Simulation summary

Eu₂Mg₃H₁₀ (C2/m, No. 12) | r2SCAN and HSE06 (remark: has imaginary modes) | electronic permittivity: 4.62 | refractive index: 2.15 | birefringence: 0.034 | reflectance below the gap: 0.133 | electronic polarisability: 21.6 Å³ per formula unit | highest polar longitudinal frequency: 1494 cm-1
KReO₄ (I4₁/a, No. 88) | r2SCAN meta-GGA | electronic permittivity: 2.64 | ionic permittivity: 2.45 | refractive index: 1.63 | birefringence: 0.040 | reflectance below the gap: 0.057 | electronic polarisability: 8.58 Å³ per formula unit; vs experiment: refractive index 1.643 (tetragonal, at 589 nm)
MoN₂F₅ (Immm, No. 71) | HSE06 hybrid DFT | electronic permittivity: 2.14 | refractive index: 1.46 | birefringence: 0.034 | reflectance below the gap: 0.035 | electronic polarisability: 8.44 Å³ per formula unit
LiReO₂F₄ (P-42₁m, No. 113) | r2SCAN and r2SCAN+rVV10 (remark: has imaginary modes) | electronic permittivity: 2.63 | ionic permittivity: 3.29 | refractive index: 1.62 | birefringence: 0.001 | reflectance below the gap: 0.056 | electronic polarisability: 7.94 Å³ per formula unit
LaYCu₂O₂Se₂ (P4mm, No. 99) | r2SCAN meta-GGA | electronic permittivity: 7.13 | ionic permittivity: 12.6 | refractive index: 2.67 | birefringence: 0.216 | reflectance below the gap: 0.207 | electronic polarisability: 22.1 Å³ per formula unit
MnFeTi₂O₆ (P1, No. 1) | HSE06 hybrid DFT | electronic permittivity: 5.14 | refractive index: 2.27 | birefringence: 0.177 | reflectance below the gap: 0.150 | electronic polarisability: 14.9 Å³ per formula unit
Sr₇Mn₄O₁₅ (P2₁/c, No. 14) | r2SCAN+U and HSE06 | electronic permittivity: 4.40 | ionic permittivity: 13.7 | refractive index: 2.10 | birefringence: 0.140 | reflectance below the gap: 0.126 | electronic polarisability: 43.2 Å³ per formula unit
Gd₂NBr₃ (P-1, No. 2) | r2SCAN+rVV10 and HSE06 | electronic permittivity: 4.12 | ionic permittivity: 6.36 | refractive index: 2.03 | birefringence: 0.103 | reflectance below the gap: 0.116 | electronic polarisability: 19.3 Å³ per formula unit